## Sc2LuAlO6 (P-6m2), at 16 GPa
GGA-PBE results
electron effective mass: 0.54 electron masses

## YInF6 (P4/mmm)
PET-MAD-S 1.6 (machine-learned potential) results
shear modulus (Hill average): 32.49 GPa
Young's modulus (Hill average): 86.65 GPa
Poisson's ratio (Hill average): 0.334

## Sr2ZrNbO6 (P4/mmm, #123), at 1.5 GPa
GGA-PBE results
lattice constant a: 4.104 Å
lattice constant c: 8.216 Å
density: 5.464 g/cm³
mean distance to the nearest neighbour: 2.207 Å
shortest distance from Sr to its first shell of neighbours: 2.887 Å
longest distance from Sr to its first shell of neighbours: 2.920 Å

## Mg3CdZn2O6 (P3m1, #156), biaxially strained by -2% in the (0001) plane
SevenNet-l3i5 (machine-learned potential) results
energy relative to the unstrained cell: 5.743 meV/atom
mean in-plane stress, positive in tension: -3.624 GPa

## PbSi3C2Ge2 (P3m1, #156)
rev-vdW-DF2 results
density: 5.734 g/cm³
mean distance to the nearest neighbour: 2.162 Å
lattice constant a: 3.194 Å
lattice constant c: 15.10 Å
mean distance from the Pb site to its first shell of neighbours: 2.461 Å

## gamma′-Fe4C
AM05 results
remark: doubtful: it includes the strain energy of another functional's geometry
formation energy: 0.10 eV per atom

## titanium dioxide(B), biaxially strained by -1.5% in the (001) plane
GFN1-xTB (tight binding) results
remark: doubtful
electron effective mass: 2.27 electron masses
expt.: unstrained TiO2 (anatase, I41/amd): electron mass 1 m_e (approximate)

## Fe14CoNi (Cmmm)
SevenNet-0 (machine-learned potential) results
bulk modulus: 183 GPa

## BaPbZr2O6 (Amm2, #38), biaxially strained by -1.2% in the (001) plane
PET-OMat-S (machine-learned potential) results
energy relative to the unstrained cell: 3.355 meV/atom
mean in-plane stress, positive in tension: -2.932 GPa

## Pb2ZrHfO6 (Pmm2)
GGA-PBEsol results
electron effective mass: 0.32 electron masses

## Co2Ge (Pnma)
LDA results
remark: doubtful
volume: 10.8 Å³ per atom

## GaAlN2 (P3m1, #156)
GGA-PBE results
computed smallest direct gap: 3.034 eV